Computed values

When LiLuPdGe in F-43m is calculated with DFT-HSE06, the theoretical largest energy gap near the Fermi level is 0.558 eV and the theoretical gap between the highest occupied and lowest unoccupied levels is 0.558 eV.
When Ga substituting for In in YCu4In in F-43m (1 in 4) is calculated with r²SCAN0, the theoretical largest energy gap near the Fermi level is 0.624 eV and the theoretical gap between the highest occupied and lowest unoccupied levels is 0.624 eV.
We ran DFT-HSE06 on a neutral hafnium self-interstitial in Hf3Pd4Bi2Sb2 in Fmm2 (33-atom cell) and found that its theoretical largest energy gap near the Fermi level is 0.397 eV and its theoretical gap between the highest occupied and lowest unoccupied levels is 0.000 eV.
Experiment gives undoped SiC (4H, P63mc) a band gap of 3.23 eV (indirect). We ran HISS on substitutional rhenium on the silicon site (site 1 of 2) in 4H-SiC (1 in 16) and found that its theoretical largest energy gap near the Fermi level is 0.914 eV, its theoretical gap between the highest occupied and lowest unoccupied levels is 0.000 eV, its total magnetic moment per cell is 1 Bohr magnetons and its maximum atom-resolved spin moment is 0.601 Bohr magnetons.